trigonal AlAsGa2P2 (P3m1) was studied in DFT-PBE, where its cell length a equals 3.949 angstrom, its c-axis lattice parameter equals 9.668 angstrom, its ρ equals 3.857 g/cc, its average nearest-neighbor distance ⟨dNN⟩ equals 2.400 angstrom and its min. internuclear distance equals 2.385 angstrom.
Within DFT-PBE, the hexagonal Si2Ta (0001) surface (film thickness 8.7 Å) (remark: doubtful: it includes the strain energy of another functional's geometry) is found to have a surface energy of 2.3 J/m².